Formula & Space group & System & Theory & Electron affinity [eV] \\
\hline
Ca3Si2P4 & P21/c & (100) surface, ending in Ca (out of CaSi) over half a plane of P, Si, 2 Ca, Si (out of CaSi) and P, from the bulk band edges & r²SCAN & 0.67 \\
CsNiI₃(101̄1) & #194 & outermost layer a half layer of I, subsurface Ni, from the bulk band edges & HSE & 4.28 \\
LiRhF₆(0001) & #148 & outermost layer a half layer of Li, subsurface 3 F, from the bulk band edges & r²SCAN & 8.75 \\
fergusonite CeNbO₄(111̄) & - & outermost layer O, subsurface Ce, from the bulk band edges & HSE & 1.07 \\